[r²SCAN] Ge1 W1 [P213]: volume = 15 Å³/atom
[MACE-MPA-0 (machine-learned potential)] C2 Ta1 Zr1 [P4/mmm]: volume = 12 Å³/atom